First-principles data

[r2SCAN+U] Ca2CrTiO6 in P21/c: G-modulus = 111 GPa, E-modulus = 279 GPa, Poisson's ratio ν = 0.26, ρ_calc = 4.23 g cm⁻³, incompressibility K = 193 GPa, universal elastic anisotropy index = 0.06
[r2SCAN] ScPd7 in Fm-3m: G-modulus = 54.6 GPa, E-modulus = 148 GPa, Poisson's ratio ν = 0.36, ρ_calc = 10.7 g cm⁻³, incompressibility K = 173 GPa, universal elastic anisotropy index = 1.6
[r2SCAN] NbCoZn2 in F-43m: G-modulus = 53.9 GPa, E-modulus = 145 GPa, Poisson's ratio ν = 0.34, ρ_calc = 8.60 g cm⁻³, incompressibility K = 152 GPa, universal elastic anisotropy index = 2.3
[r2SCAN] Mg3MnNi2 in Fd-3m: G-modulus = 49.9 GPa, E-modulus = 123 GPa, Poisson's ratio ν = 0.23, ρ_calc = 4.33 g cm⁻³, incompressibility K = 76.1 GPa, universal elastic anisotropy index = 0.02
[r2SCAN] LaCuMg2Se4 in Cmcm: G-modulus = 28.6 GPa, E-modulus = 75.2 GPa, Poisson's ratio ν = 0.31, ρ_calc = 5.32 g cm⁻³, incompressibility K = 66.6 GPa, universal elastic anisotropy index = 0.39
[r2SCAN] Mg4Bi2N in I4/mmm: G-modulus = 21.6 GPa, E-modulus = 57.8 GPa, Poisson's ratio ν = 0.34, ρ_calc = 6.17 g cm⁻³, incompressibility K = 60.1 GPa, universal elastic anisotropy index = 1.8
[r2SCAN] Sc2SnP in Cmcm: G-modulus = 49.9 GPa, E-modulus = 125 GPa, Poisson's ratio ν = 0.25, ρ_calc = 4.63 g cm⁻³, incompressibility K = 84.4 GPa, universal elastic anisotropy index = 0.64
[r2SCAN+U] Ba3Fe2IrO9 in P-3m1: G-modulus = 68.8 GPa, E-modulus = 178 GPa, Poisson's ratio ν = 0.29, ρ_calc = 7.23 g cm⁻³, incompressibility K = 141 GPa, universal elastic anisotropy index = 0.97
[r2SCAN] Pd2Zn2In in P4/mbm: G-modulus = 33.3 GPa, E-modulus = 91.4 GPa, Poisson's ratio ν = 0.37, ρ_calc = 9.45 g cm⁻³, incompressibility K = 116 GPa, universal elastic anisotropy index = 0.93
[r2SCAN] MgPtCu2 in P4/mmm: G-modulus = 68.7 GPa, E-modulus = 178 GPa, Poisson's ratio ν = 0.30, ρ_calc = 10.6 g cm⁻³, incompressibility K = 147 GPa, universal elastic anisotropy index = 0.70
[r2SCAN] CaIrAl2 in Cmcm: G-modulus = 43.2 GPa, E-modulus = 106 GPa, Poisson's ratio ν = 0.22, ρ_calc = 5.90 g cm⁻³, incompressibility K = 59.4 GPa, universal elastic anisotropy index = 0.82
[r2SCAN] dimanganese arsenide in Pm: G-modulus = 41.5 GPa, E-modulus = 105 GPa, Poisson's ratio ν = 0.27, ρ_calc = 6.68 g cm⁻³, incompressibility K = 74.8 GPa, universal elastic anisotropy index = 0.14
[r2SCAN] YSc2Ni9 in R-3m: G-modulus = 69.1 GPa, E-modulus = 181 GPa, Poisson's ratio ν = 0.31, ρ_calc = 7.38 g cm⁻³, incompressibility K = 161 GPa, universal elastic anisotropy index = 0.26
[r2SCAN+rVV10] RuMo2Te4 in P-1: G-modulus = 26.7 GPa, E-modulus = 67.2 GPa, Poisson's ratio ν = 0.26, ρ_calc = 7.57 g cm⁻³, incompressibility K = 46.5 GPa, universal elastic anisotropy index = 2.5
[r2SCAN+rVV10] Ba3Zn2As4 in C2/m: G-modulus = 28.9 GPa, E-modulus = 71.9 GPa, Poisson's ratio ν = 0.24, ρ_calc = 5.62 g cm⁻³, incompressibility K = 46.6 GPa, universal elastic anisotropy index = 0.36
[r2SCAN+rVV10] Ba2CrS4 in Pnma: G-modulus = 19.6 GPa, E-modulus = 50.8 GPa, Poisson's ratio ν = 0.30, ρ_calc = 4.14 g cm⁻³, incompressibility K = 40.7 GPa, universal elastic anisotropy index = 0.29
[r2SCAN] ScZr2 in Cmcm: G-modulus = 45.9 GPa, E-modulus = 116 GPa, Poisson's ratio ν = 0.26, ρ_calc = 5.31 g cm⁻³, incompressibility K = 81.9 GPa, universal elastic anisotropy index = 0.03
[r2SCAN] Yb5Au3 in I4/mcm: G-modulus = 18.5 GPa, E-modulus = 49.7 GPa, Poisson's ratio ν = 0.34, ρ_calc = 11.7 g cm⁻³, incompressibility K = 51.0 GPa, universal elastic anisotropy index = 0.59
[r2SCAN] Nb6CoAs2 in P-62m: G-modulus = 80.3 GPa, E-modulus = 212 GPa, Poisson's ratio ν = 0.32, ρ_calc = 8.55 g cm⁻³, incompressibility K = 198 GPa, universal elastic anisotropy index = 0.02
[r2SCAN+rVV10] Rb2AgI3 in Pnma: G-modulus = 6.7 GPa, E-modulus = 17.6 GPa, Poisson's ratio ν = 0.30, ρ_calc = 4.47 g cm⁻³, incompressibility K = 15.0 GPa, universal elastic anisotropy index = 0.49; vs observed: density 4.23 g/cm³ (K2AgI3 type, single crystal, measured density)
[r2SCAN] FeNi2Al4 in R-3m: G-modulus = 91.6 GPa, E-modulus = 225 GPa, Poisson's ratio ν = 0.23, ρ_calc = 5.08 g cm⁻³, incompressibility K = 139 GPa, universal elastic anisotropy index = 0.04
[r2SCAN] Hf2ZnSb3 in P-4m2: G-modulus = 55.0 GPa, E-modulus = 139 GPa, Poisson's ratio ν = 0.26, ρ_calc = 9.86 g cm⁻³, incompressibility K = 97.4 GPa, universal elastic anisotropy index = 0.37
[r2SCAN+U] Mn2(BO3)F in Pnma: G-modulus = 41.0 GPa, E-modulus = 110 GPa, Poisson's ratio ν = 0.34, ρ_calc = 4.04 g cm⁻³, incompressibility K = 117 GPa, universal elastic anisotropy index = 0.74
[r2SCAN] Sc3NS2 in P-3m1: G-modulus = 86.8 GPa, E-modulus = 213 GPa, Poisson's ratio ν = 0.23, ρ_calc = 3.83 g cm⁻³, incompressibility K = 130 GPa, universal elastic anisotropy index = 0.25
[r2SCAN] alpha-ThSi2-type lanthanum digermanide in I41/amd: G-modulus = 17.0 GPa, E-modulus = 47.1 GPa, Poisson's ratio ν = 0.39, ρ_calc = 6.52 g cm⁻³, incompressibility K = 69.5 GPa, universal elastic anisotropy index = 1.2; vs observed: density 7.059 g/cm³ (α-ThSi2 type, pycnometric)
[r2SCAN] Ti8CoCu3 in P4/mmm: G-modulus = 62.6 GPa, E-modulus = 163 GPa, Poisson's ratio ν = 0.30, ρ_calc = 5.83 g cm⁻³, incompressibility K = 136 GPa, universal elastic anisotropy index = 0.76
[r2SCAN] Ni6Zn2C in P4/mmm: G-modulus = 88.0 GPa, E-modulus = 230 GPa, Poisson's ratio ν = 0.31, ρ_calc = 8.61 g cm⁻³, incompressibility K = 200 GPa, universal elastic anisotropy index = 0.50
[r2SCAN] Ti5Ge in P-62m: G-modulus = 55.4 GPa, E-modulus = 145 GPa, Poisson's ratio ν = 0.30, ρ_calc = 5.22 g cm⁻³, incompressibility K = 123 GPa, universal elastic anisotropy index = 0.33
[r2SCAN] Sc2CoNi3Si4 in P-4m2: G-modulus = 71.8 GPa, E-modulus = 187 GPa, Poisson's ratio ν = 0.30, ρ_calc = 5.35 g cm⁻³, incompressibility K = 157 GPa, universal elastic anisotropy index = 0.31
[r2SCAN] monoclinic Gd2MoO6: G-modulus = 54.5 GPa, E-modulus = 142 GPa, Poisson's ratio ν = 0.30, ρ_calc = 7.06 g cm⁻³, incompressibility K = 117 GPa, universal elastic anisotropy index = 0.39
[r2SCAN] Mg3Rh4Ge in I4/mmm: G-modulus = 82.9 GPa, E-modulus = 210 GPa, Poisson's ratio ν = 0.27, ρ_calc = 8.12 g cm⁻³, incompressibility K = 151 GPa, universal elastic anisotropy index = 0.02
[r2SCAN+U] LaNiB3O7 in Cmme: G-modulus = 123 GPa, E-modulus = 308 GPa, Poisson's ratio ν = 0.25, ρ_calc = 5.19 g cm⁻³, incompressibility K = 206 GPa, universal elastic anisotropy index = 0.13